Crystal & Case & Functional & Remark & Decadic logarithm of the uptake rate ratio r(Ru(0001))/r(SiOCH) at 150 °C & Decadic logarithm of the uptake rate ratio r(Ru(0001))/r(SiOCH) at 250 °C & Decadic logarithm of the uptake rate ratio r(Ru(0001))/r(SiOCH) at 350 °C \\
\hline
adsorbate-free Ru(0001) against model SiOCH (methylated a-SiO$_{2}$, 2.8 Si-bound CH$_{3}$ and 1.4 OH per square nanometre) & initial uptake of dicarbonyl(cyclopentadienyl)cobalt after the inhibitor bis(dimethylamino)dimethylsilane (100 Pa; a full layer wherever it stays), precursor gas at 10 Pa & transition-state theory on optB88-vdW//r2SCAN+rVV10 (no better than guessing on published processes) & r2SCAN+rVV10 missed its lab check on sticking probabilities; first steps on ideal surfaces, not a film's selectivity; one patch of a glass that a learned potential made; the slab may have a lower form; this approach missed its lab check on selectivity; uptake on Ru(0001) is rough & 15.4 & 12.4 & 10.4 \\